Computed values

[PBEsol] trigonal Sr2LaFe2RuO9 (P-3m1, #164): stiffness matrix element C13 = 123.7 GPa, stiffness matrix element C33 = 305.5 GPa, stiffness matrix element C44 = 96.03 GPa, highest phonon frequency at q = 0 for the cell used in the calculation = 690.0 cm^-1, largest local magnetic moment (spin contribution) = 2.778 μ_B, ν_VRH = 0.283
[PBEsol] BaMgHfSe4 (P4/nbm): stiffness matrix element C13 = 12.24 GPa, stiffness matrix element C33 = 68.90 GPa, stiffness matrix element C44 = 8.25 GPa, ν_VRH = 0.295, longitudinal sound velocity v_l (polycrystalline) = 2.879 km s⁻¹, polycrystalline shear wave velocity = 1.552 km s⁻¹
[PBEsol] BeZnSn2As4 (I-4): stiffness matrix element C13 = 46.48 GPa, stiffness matrix element C33 = 100.6 GPa, stiffness matrix element C44 = 47.69 GPa, ν_VRH = 0.256, longitudinal sound velocity v_l (polycrystalline) = 4.582 km s⁻¹, polycrystalline shear wave velocity = 2.624 km s⁻¹
[PBEsol] rhombohedral lutetium indium sulfide Lu3InS6 (R3, #146): stiffness matrix element C13 = 59.75 GPa, stiffness matrix element C33 = 109.6 GPa, stiffness matrix element C44 = 30.14 GPa, ν_VRH = 0.346, longitudinal sound velocity v_l (polycrystalline) = 4.394 km s⁻¹, polycrystalline shear wave velocity = 2.132 km s⁻¹
[PBEsol] tetragonal ordered BeSe0.4Te0.6 (I-4m2, #119): stiffness matrix element C13 = 45.24 GPa, stiffness matrix element C33 = 107.6 GPa, stiffness matrix element C44 = 54.80 GPa, ν_VRH = 0.227, longitudinal sound velocity v_l (polycrystalline) = 5.090 km s⁻¹, polycrystalline shear wave velocity = 3.025 km s⁻¹
[HISS] In2PdNi (P4/mmm): stiffness matrix element C13 = 118.3 GPa, stiffness matrix element C33 = 181.2 GPa, stiffness matrix element C44 = 72.59 GPa, ν_VRH = 0.342, longitudinal sound velocity v_l (polycrystalline) = 4.485 km s⁻¹, polycrystalline shear wave velocity = 2.195 km s⁻¹
[PBEsol] rhombohedral magnesium lanthanum niobium oxide Mg2LaNbO6 (R3, #146): stiffness matrix element C13 = 66.10 GPa, stiffness matrix element C33 = 183.7 GPa, stiffness matrix element C44 = 53.58 GPa, ν_VRH = 0.288, longitudinal sound velocity v_l (polycrystalline) = 6.235 km s⁻¹, polycrystalline shear wave velocity = 3.401 km s⁻¹
[PBEsol] rhombohedral intermetallic BaPtAl2 (R3m, #160): stiffness matrix element C13 = 28.11 GPa, stiffness matrix element C33 = 80.89 GPa, stiffness matrix element C44 = 14.63 GPa, Drude plasma energy ħω_p averaged over directions = 3.805 eV, ω_p (basal plane) = 4.139 eV, Drude plasma energy ħω_p along the c axis = 3.029 eV
[vdW-DF2] trigonal barium vanadium palladium oxide BaV2PdO8 (P-3, #147): stiffness matrix element C13 = 31.68 GPa, stiffness matrix element C33 = 77.24 GPa, stiffness matrix element C44 = 38.84 GPa, ν_VRH = 0.217, longitudinal sound velocity v_l (polycrystalline) = 4.306 km s⁻¹, polycrystalline shear wave velocity = 2.590 km s⁻¹
[HSE06] trigonal intermetallic AuCuCoSn (P3m1, #156): stiffness matrix element C13 = 71.08 GPa, stiffness matrix element C33 = 160.1 GPa, stiffness matrix element C44 = 34.49 GPa, ν_VRH = 0.400, longitudinal sound velocity v_l (polycrystalline) = 3.479 km s⁻¹, polycrystalline shear wave velocity = 1.421 km s⁻¹
[PBEsol] rhombohedral magnesium titanium carbide MgTi2C (R3m, #160): stiffness matrix element C13 = 33.17 GPa, stiffness matrix element C33 = 181.4 GPa, stiffness matrix element C44 = 10.25 GPa, Drude plasma energy ħω_p averaged over directions = 3.413 eV, ω_p (basal plane) = 3.815 eV, Drude plasma energy ħω_p along the c axis = 2.416 eV
[PBEsol] rhombohedral cadmium ruthenium fluoride CdRuF6 (R-3, #148): stiffness matrix element C13 = 21.48 GPa, stiffness matrix element C33 = 54.43 GPa, stiffness matrix element C44 = 24.06 GPa, largest local magnetic moment (spin contribution) = 1.260 μ_B, ν_VRH = 0.240, longitudinal sound velocity v_l (polycrystalline) = 2.867 km s⁻¹